DFT results

Crystal, Symmetry, System, Functional, Remark, Volume [Å³ per atom]
TaW3N4, Amm2, -1% equibiaxial strain in (001), PET-OMAD-S (machine-learned potential), -, 10.1
TiCrTe2, P-3m1, -, MACE-MPA-0 (machine-learned potential), doubtful: it relaxed to a cell whose proportions differ from the given one's by over 8%, 22.7